Calculated properties

LiNb2O5 in Pmmn, (010) surface, 6.1 Å film by MACE-MPA-0 (machine-learned potential) -> surface energy 0.7 J/m²
WSeTe, P substituting for Se in a sheet, 1 in 12 by r²SCAN -> net magnetic moment of the simulation cell (spin only) 1 μB, largest local spin magnetic moment μ_spin 0.201 μB
(100) ordered Ga0.4Al0.6Sb surface in No. 5, t_film = 19.4 Å by PW91 -> VBM depth below vacuum 4.5 eV
BiSbTe3, ultrathin sheet by HSEsol -> VBM depth below vacuum 5.5 eV